Crystal, Symmetry, Case, Theory, Remark, Surface energy σ [J m⁻²]
IrAgTe₄, #14, "(010) slab, thickness t = 13.2 Å", LDA, doubtful: it includes the strain energy of another functional's geometry, 0.71
Fe2RhCo, Cmcm, "(001) surface, 6.2 Å film", MACE-MPA-0 (machine-learned potential), -, 2.03